First-principles data

With LAK on r²SCAN geometries, we obtain for a Zn atom (bonded to 4 O; 2.86 Å from the defect) at an O vacancy holding one H (charge +1; as H on metal; the missing O was bonded to 1 In, 1 Ga and 2 Zn; nearest metals Zn at 2.1 Å, Ga at 2.1 Å, In at 2.1 Å, Zn at 2.3 Å and Zn at 3.3 Å) in InGaZnO4 in the amorphous phase (remark: such values missed their lab check; a learned potential made the glass) a C_Q (e²qQ/h) of ⁶⁷Zn of 22.2 MHz.